chalcopyrite ZnSnP2 in I-42d, +0.8% uniaxial strain along [001]; HSE; computed E_gap 1.6 eV [experiment: unstrained ZnSnP2 (I-42d): band gap = 1.45 eV (298 K)]
HfTi4NbN6 (hafnium titanium niobium nitride) in P4/mmm, no. 123; r²SCAN; lattice parameter along the a axis 3.062 Å; lattice parameter c 12.97 Å; ρ 7.466 g cm⁻³; mean nearest-neighbour distance 2.100 Å
La3As2Bi in P-3m1, no. 164, at the lattice parameters of Y3As2Bi; LDA+U; D(E) averaged from about 0.2 eV below to about 0.2 eV above EF 0.270 states/eV per atom
Be2Pb5S4Se3 in R3m, no. 160; HSE; computed E_gap 0.0 eV
Cu2FeSiSe4 in Fmm2, no. 42; OFR2 (remark: doubtful: it includes the strain energy of another functional's geometry); E_f -0.3 eV/atom
Mg3Mn2HgS6 in P3m1; MACE-MPA-0 (machine-learned potential) (remark: not the ground state); E_f -0.9 eV/atom
Li2HfI6 (lithium hafnium iodide) in R-3, no. 148; DFT-LDA; volume per atom 31 Å^3/atom
CdY2Ag intermetallic in P4/mmm, no. 123; optB86b-vdW; volume per atom 24 Å^3/atom